Calculated properties

formula  symmetry  case  functional  remark  isotropic ²⁹Si hyperfine parameter A_iso [MHz]  silicon-29 dipolar hyperfine coupling constant (A∥ − A_iso)/2 [MHz]
diamond cubic Si  Fd-3m  C on Si's site next to interstitial H, charge 0, spin 1/2, about C3v symmetry, nucleus: Si with 4 Si at 2.35 to 2.36 Å, 5.68 Å from the atom with the most spin, mean of 3 alike  DD-PBE0 on HSE06 geometries  the isotropic part lacks core polarization  -24.7  -2.30